Simulation summary

formula & space group & system & method & calculated minimum vertical band gap [eV] \\
\hline
orthorhombic sodium gold oxide NaAuO2 & #63 & +2% axial strain in the [010] direction & r2SCAN & 1.950 \\